When Sr3In2P4 [Pnnm] is calculated with r2SCAN+rVV10, the electrons per atom (filled shells, In 5s) is 1.0, the band centre from the valence band top (filled shells, In 5s) is -6.18 eV, the electrons per atom (filled shells, In 5p) is 1.8, the electrons per atom (filled shells, P 3p) is 4.4 and the band centre from the valence band top (filled shells, P 3p) is -1.83 eV. When Ag2AlGeS4 [I-4] is calculated with DFT (r2SCAN), the electrons per atom (filled shells, S 3p) is 4.7 and the band centre from the valence band top (filled shells, S 3p) is -4.24 eV.